Calculated properties

1. rhombohedral LaGaO3 (space group R-3c): B1WC calculated band gap E_g 5.21 eV; vs experimental value: LaGaO3 (orthorhombic perovskite, Pnma): band gap 4.4 eV
2. TiNbSi4 (space group P-1): AM05 (remark: doubtful: it includes the strain energy of another functional's geometry) formation energy -0.62 eV/atom